DFT results

crystal  space group  system  method  average outward movement of the atoms coordinating the defect site [Å]  maximum atomic displacement in the host lattice [Å]
AgSnBi  R-3m  neutral Sn vacancy, 24-atom cell  r2SCAN meta-GGA  -0.167  0.312
PtSSe  #156  Se_Pt[0] (next to 6 S), 36 atoms per supercell  r2SCAN+rVV10  0.138  0.154